Q: What does r2SCAN give for In2Pt2Ca (space group #11)?
A: The ωp is 4.46 eV, the root-mean-square Fermi velocity is 6.64 ×10⁵ m/s, the ρ0λ product is 17.4 ×10⁻¹⁶ Ω m², the minimum plasma frequency is 2.85 eV, the maximum Drude plasma frequency is 5.13 eV and the ρλ along the most favorable axis is 13.6 ×10⁻¹⁶ Ω m².

Task: estimate the r2SCAN result for Zr4CN (space group #109).
Answer: ωp 3.32 eV, root-mean-square Fermi velocity 3.33 ×10⁵ m/s, ρ0λ product 16.5 ×10⁻¹⁶ Ω m², minimum plasma frequency 3.23 eV, maximum Drude plasma frequency 3.48 eV and ρλ along the most favorable axis 14.8 ×10⁻¹⁶ Ω m²